First-principles data

Task: estimate the PBEsol result for a lone Co adatom on the Sb-alloyed Ru(0001) surface, with Sb in 25% of top-layer sites (remark: the added element's arrangement is assumed).
Answer: minimum adatom–Ru distance in the ground-state adsorption geometry 2.34 Å, Δz from the clean surface's topmost atom, at the most stable binding site 1.30 Å, q_Bader at the most stable adsorption site 0.10 e and absolute Hirshfeld spin moment of the adatom at its most stable site 1.74 μB